First-principles data

Formula & Symmetry & Method & Cell volume per atom [Å3/atom] \\
\hline
Ga$_3$Fe$_3$Mn$_2$ & #47 & DFT-PBEsol & 12.2 \\